DFT results

| Crystal | Symmetry | Case | Theory | Remark | Result | experimental value |
|---|---|---|---|---|---|---|
| hexagonal GeSb4Te7 | P-3m1 | Ag substituting for Sb (site 2 of 2), 1 in 12 | HSE06 | - | calculated max. energy gap near E_F 0.535 eV; calculated highest occupied to lowest unoccupied eigenvalue gap 0.000 eV | GeSb4Te7 (amorphous): optical gap = 0.5 eV (film, optical transmission) |
| Ag2ZrCl6 | R-3, no. 148 | (0001) slab, film thickness 5.8 Å | r²SCAN | - | calculated band-gap energy 2.61 eV | - |
| InGaSeTe | P6_3mc, no. 186 | - | HSE06+D3 | - | lattice parameter a 4.052 Å; c lattice constant 17.28 Å; crystallographic density D_x 5.285 g cm⁻³; average nearest-neighbor distance 2.638 Å; average spacing between neighboring layers 8.642 Å | - |
| TaCrGa | C2/m, no. 12 | Mn_Cr center, substituted fraction x = 1/12 | PBEsol | - | density of electronic states g(E) within roughly 0.4 eV on either side of the Fermi level 0.770 states/eV per atom | - |
| MgVCo2 | P4/mmm, no. 123 | (110) slab, film thickness 8.1 Å | PBEsol | - | net spin moment 0.02 μB per atom | - |
| Nb6Cr7 | R-3m, no. 166 | (10-11) slab, film thickness 12.5 Å | r²SCAN | - | specific surface energy 3.05 J m⁻² | - |
| CrGa3 | P4_2/mnm, no. 136 | neutral Ga_Cr center, 32-atom supercell | LDA | - | calculated highest occupied to lowest unoccupied eigenvalue gap 0.000 eV | - |
| Ac2NOCl | P3m1, no. 156 | - | HISS | - | calculated max. energy gap near E_F 3.130 eV; calculated highest occupied to lowest unoccupied eigenvalue gap 3.130 eV | - |
| SC16 GaAs | Pa-3, no. 205 | N_As center, substituted fraction x = 1/16 | WC | doubtful: it includes the strain energy of another functional's geometry | ΔE_sub 0.86 eV | - |
| Ti2VSi6 | C222, no. 21 | neutral antisite vanadium on the Si sublattice (next to 5 Si, 2 Ti and 3 V), 36-atom host supercell, chemical potentials taken from the elemental phases | PBEsol | - | E_f 1.66 eV | - |
| SnGe5 | P2_1/m, no. 11 | (010) slab, 8.2 Å layer with hydrogen surface passivation | LDA | - | electron affinity χ 3.80 eV | - |
| Fe6Ge2P | P-62m | (10-10) surface, 16.4 Å film | PBEsol | - | E_vac − E_F 4.72 eV | - |